First-principles data

| Crystal | Symmetry | Method | Computed bandgap energy [eV] | observed |
|---|---|---|---|---|
| rock-salt BaS | Fm-3m | HSE06@PBE | 3.1 | band gap = 3.78 eV (rock salt, indirect) |